DFT results

Calculations on In3Ga5Se5S3 (P3m1) with rev-vdW-DF2 yield a hole mass (harmonic mean over directions) of 0.218 m_e.
Calculations on Rh2NiAl4 (R-3m) (-4.5% biaxial strain in the (0001) plane, other dimensions held) with DFT (LDA) yield a density of states within about 0.2 eV of the Fermi level of 0.246 states/eV per atom.
Calculations on CoAl6 (R-3m) (spins alternating (11-20) planes) with DFT (r2SCAN) yield a net magnetic moment of 0.00 μB/atom.
Calculations on Bi2Se2Te (Pm) with r2SCAN+D3(BJ) yield a shear modulus (Hill average) of 18.92 GPa, a Young's modulus (Hill average) of 47.13 GPa and a Poisson's ratio (Hill average) of 0.245.